Computed values

According to r²SCAN ΔSCF, an O atom (of a hydroxyl; neighbours In at 2.24 Å (which has 5 O), In at 2.28 Å (6 O), In at 2.40 Å (5 O); H at 0.973 Å; 0.97 Å from the defect) at interstitial H (charge -1; as a hydroxyl; nearest metals Zn at 2.4 Å, Zn at 2.6 Å, In at 2.8 Å, In at 2.8 Å and In at 2.9 Å) in InGaZnO₄ in the amorphous phase (remark: a learned potential made the glass; it may ionize in a larger cell; metals trap two of the electrons, and in HSE06 such forms are almost never as stable as charge +1; without the cell's charged background, about 0.2 eV higher per unit of positive charge) has a core-electron binding energy shift ΔCEBE of O 1s from the O mean in the defect-free film of 0.86 eV.
According to transition-state theory on HSE06-D3(BJ)//r²SCAN+rVV10, Mo(CO)6 adsorbed on a full inhibitor layer of butyl(dimethylamino)dimethylsilane (bound by SiMe2(nBu)(NMe2) + H* → SiC6H15* + C2H7N; 2.1 per nm²) on a-SiO₂ with a surface OH coverage of 4.1 per nm² (1.45 nm² surface unit cell, gas-phase pressure of 10 Pa) (remark: not checked against measurements; one patch of a glass that a learned potential made; the slab has a lower form; with estimated vibrations) has a log10 of the equilibrium fractional coverage of the molecular (non-dissociated) precursor state at 250 °C, ignoring its reactions of -8.4.